Simulation summary

1. ZrO2 (space group Pbcn): HSE06 computed band gap 5.98 eV [observed: ZrO2 (phase not stated): band gap = 5.8 eV (gate oxide)]
2. HfSnSe$_{2}$Te$_{2}$ (space group No. 156), P = 3 GPa: r2SCAN+D3(BJ) change in volume -7.801 %
3. C4H4O2 (space group P21), at 2 GPa: GLLB-SC computed smallest direct gap 5.613 eV
4. cubic tripotassium hexafluoroaluminate, input cell with Fm-3m symmetry: PBEsol+D3(BJ) volume 15.0 Å³ per atom
5. Hf$_{5}$RhIr$_{4}$ (space group No. 123): SCAN density of states within about 0.2 eV of the Fermi level 0.686 states/eV per atom
6. In2BiSe (space group Cmmm): r2SCAN density of states within about 0.4 eV of the Fermi level 0.330 states/eV per atom
7. Cu$_{5}$Al$_{4}$ (space group No. 139): rSCAN (remark: doubtful: it includes the strain energy of another functional's geometry) formation energy -0.15 eV per atom
8. Pd5Zn (space group C2/m): HSE06 computed band gap 0.00 eV
9. C$_{18}$H$_{10}$S$_{4}$ (space group No. 2): r2SCAN+D3(BJ) computed smallest direct gap 1.210 eV
10. Ca$_{2}$Y$_{4}$Au$_{4}$ZnAgIn$_{6}$ (space group No. 44): r2SCAN volume 22.9 Å³ per atom
11. TiMo$_{2}$S$_{4}$Te$_{2}$ (space group No. 156): r2SCAN+D3(BJ) density 5.435 g/cm³, mean distance to the nearest neighbour 2.523 Å, lattice constant a 3.327 Å, lattice constant c 19.87 Å, mean distance from the Ti site to its 6 nearest neighbours 2.434 Å
12. GePb$_{3}$ (space group No. 59): MACE-MPA-0 (machine-learned potential) lowest optical phonon at the zone centre (negative if imaginary) 20.29 cm⁻¹
13. MoVPt$_{2}$Se$_{8}$ (space group No. 3): rev-vdW-DF2 computed band gap 0.00 eV
14. Zr$_{5}$Zn$_{2}$C$_{3}$ (space group No. 166): PBEsol (remark: without LO-TO splitting) highest zone-center phonon frequency 593 cm⁻¹
15. YGaS3 (space group Pnma): SCAN0 computed band gap 3.15 eV
16. Co8P8Te5Se3 (space group P1), -3% biaxial strain in the (001) plane: TPSSh computed smallest direct gap 1.195 eV
17. Pt$_{5}$Ni (space group No. 123), FM spin arrangement: r2SCAN (remark: doubtful) net magnetic moment 0.51 μB per atom
18. MgZn$_{2}$SeTe$_{2}$ (space group No. 156): r2SCAN (remark: without LO-TO splitting) highest zone-center phonon frequency 313 cm⁻¹
19. Nb$_{4}$CrCuB$_{4}$ (space group No. 83): rev-vdW-DF2 volume 11.4 Å³ per atom
20. Pb$_{2}$SrCaSe$_{4}$ (space group No. 10): PBEsol computed band gap 1.29 eV
21. Ni$_{2}$Se$_{3}$ (space group No. 148): PBEsol+DMFT largest lasting moment of a d shell in the paramagnet 0.151 μB, largest instantaneous moment of a d shell 1.088 μB, mass enhancement of the quasiparticles 1.245
22. ZrAu3S4 (space group P-43m): MS2 volume 25.8 Å³ per atom
23. SnVSe4 (space group No. 12), in the VPtSe4 lattice: N12 net magnetic moment 0.09 μB per atom
24. magnesium orthostannate (space group No. 12), uniaxial strain ∥ [100]: +0.75%: r2SCAN lattice constant a 10.89 Å, lattice constant b 3.166 Å, lattice constant c 5.127 Å, density 4.790 g/cm³, mean distance to the nearest neighbour 1.971 Å, shortest distance from O to its first shell of neighbours 1.959 Å [observed: unstrained Mg2SnO4 (spinel, Fd-3m): density = 4.864 g/cm³ (X-ray density)]